Calculated properties

CH₃C(CH₃)N on the Al-terminated (100) surface of NiAl by rev-vdW-DF2 => d_min(N–Al), adsorbate N to surface Al 1.96 Å, d(C–C) in the adsorbate 1.50 Å, C–N bond length in the adsorbate 1.29 Å
CH3NH2 adsorbed on Al-terminated Ni2Al3(10-11) by rev-vdW-DF2 => d_min(N–Al), adsorbate N to surface Al 2.07 Å, C–H bond length in the adsorbate 1.10 Å, C–N bond length in the adsorbate 1.49 Å, N–H bond length in the adsorbate 1.03 Å